ZnRhNb2 (space group P4/mmm, No. 123) / DFT (r2SCAN) / electrons per atom (filled shells, Nb 4d) 4.4 / band centre from the Fermi level (filled shells, Nb 4d) -2.33 eV / electrons per atom (filled shells, Rh 4d) 8.3 / band centre from the Fermi level (filled shells, Rh 4d) -3.03 eV / electrons per atom (filled shells, Zn 3d) 9.9 / band centre from the Fermi level (filled shells, Zn 3d) -7.44 eV
Nb7S8 (space group P3m1) / DFT (r2SCAN) / electrons per atom (filled shells, Nb 4d) 4.3 / band centre from the Fermi level (filled shells, Nb 4d) -3.42 eV / electrons per atom (filled shells, S 3p) 4.4 / band centre from the Fermi level (filled shells, S 3p) -5.43 eV